With MACE-MPA-0 (machine-learned potential), we obtain for BaMgS2 in R-3m a compression modulus of 53 GPa.